## one excess Cr atom in hydrogenated a-SiCN at 39 at.% H, in the +2 charge state, mean over the most stable site of each cell
r²SCAN results
remark: this method missed its lab check; the glass is a bond-switching model
distance from Cr to its nearest atom: 1.97 Å

## monoclinic HfO2 (P21/c), Sn on Hf's site next to interstitial N, in its lowest form at each charge
HSE results
remark: not checked against measurements
change in formation energy at a hydrostatic volume change of -1.5% (charge -3, Fermi level at the valence band top): 152 meV
change in formation energy at a hydrostatic volume change of +1.5% (charge -3, Fermi level at the valence band top): -91 meV
change in formation energy at -2% biaxial strain in the (001) plane (charge -3, Fermi level at the valence band top): 172 meV
change in formation energy at +2% biaxial strain in the (001) plane (charge -3, Fermi level at the valence band top): -30 meV
change in formation energy at -1% strain under uniaxial stress along [100] (charge -3, Fermi level at the valence band top): 88 meV
change in formation energy at +1% strain under uniaxial stress along [100] (charge -3, Fermi level at the valence band top): -74 meV